DFT results

With ωB97X-D3(BJ), we obtain for gaseous CoCp(CO)(py)⁺ (doublet, cation of: carbonyl(cyclopentadienyl)(pyridine)cobalt) a shortest Co–C bond length (central atom to ligand) of 1.840 Å, a center-to-ligand d_max(Co–C) of 2.134 Å, a Co–N interatomic distance of 1.953 Å, a C–Co–Cp bond angle of 127 °, a ∠C–Co–N of 98 ° and an angle at Co between the Cp ring center and N of 131 °.
Calculations on gaseous CoCp(NCMe)⁺ (quartet, rearranged, cation of: (acetonitrile)(cyclopentadienyl)cobalt) with ωB97X-D3(BJ) yield a minimum Co-C distance of 2.124 Å and a Co–N interatomic distance of 1.961 Å.